reaction Ru(C6H6)(chd)* → Ru(cyclo[CCHCHCHCHCH])(chd)* + H* on Ru(0001) precovered with 1.3 chd per nm², 1.59 nm² cell, chd: 1,3-cyclohexadiene; harmonic transition-state theory on rev-vdW-DF2 (remark: this method missed its lab check on clean surfaces' barriers; the search may have missed a lower arrangement of the layer; any barrier to entering the layer is left out; may be too fast, as any rise to the separated fragments isn't counted); log10 of the reactive sticking probability at 300 °C, assuming no blocking by the layer: 0.0
InAs [F-43m], in tension along [111], other stresses relaxed; GGA-PBEsol; tensile stress (true) at 15% extension: 10.1 GPa; tensile stress (true) at 17.5% extension: 10.3 GPa; tensile stress (true) at 18.8% extension: 10.2 GPa; tensile stress (true) at 20% extension: 9.88 GPa
an 8-layer stack of MoSe2 in AbA BcB CaC AbA BcB CaC AbA BcB stacking, sites lettered from the bottom, anions in capitals; HSE06 on r2SCAN+rVV10 geometries (remark: not checked against measurements); difference in mean electrostatic potential at the atomic sites (layer 2 minus layer 1, counted from the bottom): -38.8 mV; difference in mean electrostatic potential at the atomic sites (layer 3 minus layer 2, counted from the bottom): -47.8 mV; difference in mean electrostatic potential at the atomic sites (layer 4 minus layer 3, counted from the bottom): -48.2 mV; difference in mean electrostatic potential at the atomic sites (layer 5 minus layer 4, counted from the bottom): -48.3 mV; difference in mean electrostatic potential at the atomic sites (layer 6 minus layer 5, counted from the bottom): -48.3 mV; difference in mean electrostatic potential at the atomic sites (layer 7 minus layer 6, counted from the bottom): -48.3 mV
(2×1)-reconstructed Si(100) carrying one H on every dimer atom, etch step (*Si)2SiF2 + HF(g) + HF(g) → (*Si)SiF3 + *SiH + HF(g) (HF breaking the Si-Si back bond, with a second HF as the proton's relay; once the site has reacted with 1 HF), 1.18 nm² supercell; transition-state theory on HSE06-D3(BJ)//r2SCAN+rVV10 (remark: r2SCAN+rVV10 missed its lab check on barriers; other bonds change too); log10 of the rate constant (s⁻¹) from the adsorbed state at 25 °C: -16.3; log10 of the rate constant (s⁻¹) from the adsorbed state at 250 °C: -4.6; log10 of the rate constant (s⁻¹) from the adsorbed state at 600 °C: 1.6
SiH<sub>2</sub>Cl<sub>2</sub> adsorbed on Si-terminated NbSi<sub>2</sub>(10-12) precovered with 5.2 I per nm², supercell area of 1.53 nm²; rev-vdW-DF2 (remark: this method missed its lab check on clean surfaces; the surface itself rearranges; an adsorbed state may be short-lived; it binds differently on the clean surface); shift in adsorption energy vs. the clean surface (positive if weaker): 0.43 eV
the gas-phase reaction PbBr → Pb + Br; CCSD(T)//PBE0-D3(BJ) (remark: spin-orbit coupling is treated only roughly); BDE_298: 256.6 kJ/mol
Al<sub>2</sub>O<sub>3</sub> (amorphous, 7.2 surface F per nm²), N atom (bonded to N and O) of intact adsorbed N2O, adsorbed at an areal density of 0.90/nm²; r2SCAN ΔSCF on r2SCAN+rVV10 geometries (remark: not checked against measurements; one small patch, and a learned potential made the glass; the surface is metastable, as it has a lower form); initial-state part of the N 1s shift (relative to N bonded to N and O in gaseous N2O): 1.79 eV
aqueous oxidation of the Si-Si bond of Si(OSiH3)2(SiH3)-SiH3 (a cluster model of silicon under its native oxide) by HO2⁻, reactants plus 3 explicit H2O, etchant conc. 1 M, multistep oxidative route; ωB97M-V/SMD//B3LYP-D4 (remark: this method missed its lab check; rough, as its top isn't a saddle); Δ‡G at 25 °C (greatest increase from the reactants or any preceding local minimum): 23.5 kJ/mol; log10 of the Eyring rate constant per bond (s⁻¹) at 25 °C and 1 M etchant: 8.7; common logarithm of the per-bond second-order rate constant k<sub>2</sub> in L mol⁻¹ s⁻¹ (Eyring theory, 25 °C, infinite dilution): 8.7
AlAs, hydrogen replacing arsenic (H<sub>As</sub>); DD-RSH-CAM (remark: a charge may not be stable); (0/−1) CTL above the VBM: 1.78 eV; (0/−1) CTL below the CBM: 0.45 eV; (−1/−2) CTL above the VBM: 1.97 eV; (−1/−2) CTL below the CBM: 0.26 eV
dried amorphous SiO<sub>2</sub> surface with strained, exposed Si and a free OH density of 1.4 nm⁻², C atom (bonded to 3 H and S) of intact adsorbed MeSO3H, adsorbed at an areal density of 0.69/nm²; PBEsol ΔSCF on r2SCAN+rVV10 geometries (remark: not checked against measurements; one small patch, and a learned potential made the glass; the surface is metastable, as it has a lower form; at best metastable, as a reacted form is lower); C 1s core-level shift relative to C bonded to 3 H and S in gas-phase MeSO3H: 0.03 eV
antiparallel HfSe<sub>2</sub> bilayer at the midpoint of the sliding path from AbC AcB to AbC BaC, stacking read from the bottom up, capitals denote anions, perpendicular displacement field D/ε0, positive from bottom to top, ions clamped; r2SCAN+rVV10 (remark: not checked against measurements); E − E(AbC AcB) at -2 V/nm: 12.07 meV per unit cell; E − E(AbC AcB) at -1 V/nm: 12.52 meV per unit cell; E − E(AbC AcB) at -0.4 V/nm: 12.78 meV per unit cell; E − E(AbC AcB) at 0 V/nm: 12.94 meV per unit cell; E − E(AbC AcB) at 0.4 V/nm: 13.10 meV per unit cell; E − E(AbC AcB) at 1 V/nm: 13.33 meV per unit cell
association complex formed by ZrF<sub>4</sub> and AlH(CH<sub>3</sub>)<sub>2</sub> in the gas phase before they exchange ligands to yield ZrHF<sub>3</sub> and Al(CH<sub>3</sub>)<sub>2</sub>F, total electron spin 0; PW6B95-D3(BJ)//ωB97X-D3(BJ) (remark: not checked against measurements); relative enthalpy ΔH at 298 K (isolated reactants taken as zero): -84.8 kJ/mol
GaP, phosphorus self-interstitial (P<sub>i</sub>), charge 0, spin 1/2, about Cs symmetry, nucleus: P with 1 P at 2.10 Å and 1 Ga at 2.24 Å, part of the defect and with the most spin; PBEsol on HSE06 geometries; atomic spin population (Voronoi partitioning): 0.469 electrons
Cu2O(100) with 5.6 bridging OH per nm² (a model of copper's native oxide) versus amorphous Si3N4 with 4.3 NH2 and 4.3 NH per nm², initial uptake of MoF6 with no inhibitor, precursor gas at 10 Pa; transition-state theory on optB88-vdW//r2SCAN+rVV10 (no better than guessing on published processes) (remark: r2SCAN+rVV10 missed its lab check on sticking probabilities; first steps on ideal surfaces, not a film's selectivity; one patch of a glass that a learned potential made; the limits are for a further step that takes 1 s or no time; the slab has a lower form; this approach missed its lab check on selectivity); lower limit of log10 of the uptake rate on oxidized Cu over that on Si<sub>3</sub>N<sub>4</sub> at 550 °C: 1.4; upper limit of log10 of the uptake rate on oxidized Cu over that on Si<sub>3</sub>N<sub>4</sub> at 550 °C: 2.4
Pca2_1 HfO<sub>2</sub>:(La,Y) with 6.25% La and 6.25% Y on the cation sublattice and 3.12% charge-compensating V_O on the O sublattice, mechanically free, single Hf<sub>28</sub>La<sub>2</sub>Y<sub>2</sub>O<sub>62</sub> SQS, monodomain, long axis as 1, polarization as 3, sign of P taken from the fluorite reference; HSE (remark: not checked against measurements); elastic constant C<sub>11</sub>: 341 GPa; elastic constant C<sub>22</sub>: 388 GPa; elastic constant C<sub>33</sub>: 389 GPa; elastic constant C<sub>23</sub>: 132 GPa; elastic constant C<sub>13</sub>: 108 GPa; elastic constant C<sub>12</sub>: 138 GPa
ZnInGaO4 [R3m], Ce on Zn's site; r2SCAN with HSE06 band edges (remark: a further charge may be stable; not checked against measurements); maximum stable charge state: 2 e; lower limit of the stable charge states: 1 e
gas-phase dissociation Sn(CH2Ph)Cl3⁺ → SnCl3 + CH2Ph⁺; ωB97M-V//ωB97X-D3(BJ) (remark: not checked against measurements); 0 K dissociation energy: 1.00 eV
amorphous oxide of In and Zn in the atomic ratio 1:3, O atom (bonded to 2 In and 1 Zn; to 2 In and 2 Zn without the defect; 2.54 Å from the defect) at an O vacancy holding one H (charge +1; as H on metal; the missing O was bonded to 2 In and 2 Zn; nearest metals Zn at 1.8 Å, Zn at 2.3 Å, In at 2.5 Å, In at 2.6 Å and Zn at 2.8 Å); HSE06 on r2SCAN geometries (remark: such values missed their lab check; a learned potential made the glass); ¹⁷O C_Q: 4.96 MHz
BF<sub>3</sub> on clean Ir(111), molecular adsorption, coverage 0.98 nm⁻²; r2SCAN+rVV10; min. nonbonded d(F···Ir), F in adsorbate, Ir in surface: 3.20 Å; largest change in B-F bond length on adsorption: 0.004 Å
elementary step AlClI* → AlCl* + I* at the Al/Ir-terminated (110) surface of IrAl; RPBE//rev-vdW-DF2 (remark: DFT didn't follow the whole path); activation energy (E<sub>a</sub>) relative to the adsorbed reactant state: 0.18 eV
one manganese atom on an unsupported, defect-free monolayer of 1H-MoTe<sub>2</sub>; r2SCAN+rVV10 (remark: this method missed its lab check); binding energy at the most stable site, relative to the free atom (positive = bound): 2.43 eV; energy at the penetration transition state, referenced to the free atom: 0.18 eV; energy of the Mn atom at its global minimum site, bulk Mn as reference: 1.02 eV; relative energy of the pass-through transition state (zero: Mn atom in its bulk): 3.63 eV
clean GaN(10-10), C atom (in C2H5S; bonded to 3 H and C) of reacted EtSH (split into C2H5S (on Ga) and H (on N)), adsorbed at an areal density of 1.01/nm²; HSE06 ΔSCF on r2SCAN+rVV10 geometries (remark: its lab check passed, but had no case like this; other products may be lower); carbon 1s ionisation energy referred to the adsorbate-free surface's vacuum level after calibration against a single measured line: 289.55 eV
beta-Si<sub>3</sub>N<sub>4</sub> [P6<sub>3</sub>/m], zinc replacing silicon (Zn<sub>Si</sub>); DD-RSH-CAM (remark: this charge state isn't settled); nearest-neighbour Zn–N distance, charge state -1: 1.91 Å; distance of the Zn atom from the lattice site, charge -1: 0.11 Å; nearest-neighbour Zn–N distance, charge state -2: 1.94 Å; distance of the Zn atom from the lattice site, charge -2: 0.06 Å; nearest-neighbour Zn–N distance, charge state -4: 1.93 Å; distance of the Zn atom from the lattice site, charge -4: 0.06 Å
gaseous dichloro(methyl)aluminium (AlMeCl2), Cl atom (bonded to Al; one of 2 alike), one molecule in free space; r2SCAN ΔSCF on r2SCAN+rVV10 geometries (remark: its lab check passed, but lacked some of these elements); Cl 2p3/2 XPS binding energy on the vacuum scale with single-line experimental calibration: 205.89 eV; Cl 2p3/2 binding energy shift relative to Cl bonded to H in gas-phase HCl: -1.50 eV; Cl 2p3/2 XPS shift due to initial-state effects, relative to H-bound Cl in HCl vapor: -0.50 eV; Cl 2p3/2 BE shift due to final-state effects, referenced to Cl bound to H in HCl vapor: -1.00 eV
asymmetric 43.2° grain boundary (5 -8 4)/(-10 -2 1) (Σ35) in L12 Ni3Si; LAK + Landauer transport (remark: the same calculation in r2SCAN missed its lab check on pure metals' clean boundaries; may depend on the cell's size; a form of nearly equal energy has another resistance; without spin, though a magnetic state lies lower); AR: 7.89 fΩ m²; mean electron reflectance with the (5 -8 4) grain as the incident side: 73.5 %; mean electron reflectance with the (-10 -2 1) grain as the incident side: 71.7 %; conductance per area from the Landauer formula: 0.09205 ×10¹⁵ S/m²
hydroxylated wz-ZnO(0001) with a bridging OH density of 5.6 nm⁻², after 1.8 nm⁻² of the OH were replaced by Cl, 1.08 nm² supercell; r2SCAN+rVV10 (remark: a rebuilt layer, which a real surface needn't reach; the polar slab has an unscreened field); Bader charge state (average net charge) of newly added Cl attached to 2 Zn: -0.69 e; mean Cl-Zn bond distance for added Cl coordinated to 2 Zn: 2.486 Å
monoclinic HfO<sub>2</sub>, interstitial iron atom (Fe<sub>i</sub>), charge +1, spin 3/2, about Ci symmetry, nucleus: Fe with 4 O at 2.01 to 2.04 Å and 2 Hf at 2.48 Å, part of the defect and with the most spin; PBEsol on HSE06 geometries (remark: transition-metal guests' couplings missed their lab check; the orbital term is left out, and may be large); isotropic component of the ⁵⁷Fe A tensor: -12.3 MHz; axial component T of the ⁵⁷Fe hyperfine tensor (A∥ = a<sub>iso</sub> + 2T): -8.54 MHz
Pd<sub>2</sub>Si [P-62m], 0.2 at.% Pd-rich; r2SCAN + dilute-defect thermodynamics (remark: this method missed its lab check on diffusion in compounds; a lower path may exist; may depend on the cell's size; the crystal distorts easily, so it may depend on the cell); in-plane (⟂ c) effective diffusion activation energy at 300 °C, divacancy mechanism, including formation and migration terms: 2.56 eV
reaction CH3NH* → CH3* + NH* on Si/Ti-terminated C54-TiSi2(131) (axes a < b < c); r2SCAN+rVV10//rev-vdW-DF2 (remark: not checked against measurements); ΔE<sub>r</sub> (each adsorbed species calculated separately): -1.04 eV
gas-phase dissociative ionization e⁻ + CuCp(PF3) → Cu(PF3)⁺ + Cp + 2 e⁻; r2SCAN-D4//ωB97X-D3(BJ) (remark: not checked against measurements); thermodynamic threshold (T = 0 K): 10.66 eV
electron-attachment-induced cleavage of vapor-phase OsBr<sub>2</sub> into neutral OsBr and the atomic bromine anion; PBE0-D3(BJ)//ωB97X-D3(BJ) (remark: not checked against measurements; includes a large, rough spin-orbit shift); thermodynamic threshold (T = 0 K): 0.32 eV
Gd-substituted Al<sub>0.75</sub>Sc<sub>0.25</sub>N in the layered hexagonal phase, kept flat, with Gd at 8.33% cation-site occupancy, zero external stress, random alloy modelled by one Al<sub>32</sub>Sc<sub>12</sub>Gd<sub>4</sub>N<sub>48</sub> SQS; r2SCAN+rVV10 (remark: not checked against measurements); relative energy (wurtzite phase = 0): 140.3 meV per formula unit